| Compound | Space group | Theory | Atomic volume [Å³/atom] |
|---|---|---|---|
| Y3Cr2Si3 | Cmcm | PBE | 19.6 |